Computed values

| Formula | Space group | System | Method | Remark | γ<sub>surf</sub> [J/m²] | experiment |
|---|---|---|---|---|---|---|
| B2 LiMg(110) surface | - | - | r²SCAN+rVV10 | - | 0.8 | - |
| chalcopyrite copper iron sulfide(103) surface | - | - | r²SCAN+rVV10 | may be polar | 1.0 | - |
| NbSnSb | Fmmm | (111) surface | r²SCAN+rVV10 | - | 1.3 | - |
| KMo3Se3 | P63/m | (12-30) surface | GGA-PBE | perhaps lowered by a distortion | 0.2 | - |
| ThIrGe<sub>3</sub>(100) surface | I4mm, #107 | - | r²SCAN+rVV10 | - | 1.2 | - |
| hcp lead(10-11) surface | - | - | GGA-PBE | - | 0.3 | Pb (Fm-3m): mean surface energy = 0.56 J/m² (generally measured just below the melting point) |
| zinc-blende gallium antimonide(110) surface | F-43m, #216 | - | r²SCAN+rVV10 | - | 0.7 | - |
| TbNiSi<sub>2</sub>(100) surface | Cmcm, #63 | NSP calculation | r²SCAN | - | 1.7 | - |
| BaNiSi(101) surface | Pnma, #62 | NSP calculation | r²SCAN | - | 0.7 | - |
| Cs<sub>2</sub>YbI<sub>2</sub>Br<sub>2</sub>(213) surface | I4/mmm, #139 | - | r²SCAN+rVV10 | perhaps lowered by a distortion | 0.3 | - |
| ScBe<sub>5</sub>(11-21) surface | P6/mmm, #191 | - | r²SCAN | - | 2.4 | - |
| A-type Y2O3 | P-3m1 | (01-11) surface | r²SCAN | - | 1.0 | Y2O3 (cubic, Ia-3): mean surface energy = 1.66 J/m² (surface enthalpy) |
| Os<sub>2</sub>ZrAl(100) surface | Fm-3m, #225 | - | r²SCAN | - | 2.6 | - |
| Ac<sub>3</sub>Mg<sub>3</sub>Ni<sub>2</sub>Ag(21-30) surface | P-62m, #189 | NSP calculation | r²SCAN | - | 0.8 | - |
| A15 Mo<sub>3</sub>Ge(100) surface | - | - | r²SCAN | - | 2.5 | - |
| LaAuSb(10-12) surface | P6<sub>3</sub>/mmc, #194 | - | r²SCAN+rVV10 | - | 1.1 | - |
| 6R-PbI2 | R-3m | (0001) surface | r²SCAN+rVV10 | - | 0.1 | - |
| CuZrTe2 | P3m1 | (01-12) surface | r²SCAN+rVV10 | perhaps lowered by a distortion | 0.3 | - |
| C54 titanium digermanide(131) surface | Fddd, #70 | - | r²SCAN | - | 1.3 | - |
| La<sub>2</sub>Ru<sub>2</sub>Al(100) surface | P2<sub>1</sub>/c, #14 | - | r²SCAN | - | 0.8 | - |
| Th<sub>2</sub>Ge(001) surface | I4/mcm, #140 | - | GGA-PBE | - | 1.3 | - |
| beta-gallium oxide(100) surface | C2/m, #12 | - | r²SCAN | - | 0.7 | - |
| magnesium monoiodide (MgI) | P-3m1, #164 | (01-13) face | r²SCAN+rVV10 | - | 0.2 | - |
| BaRuGe<sub>3</sub>(100) surface | I4mm, #107 | - | r²SCAN | - | 0.8 | - |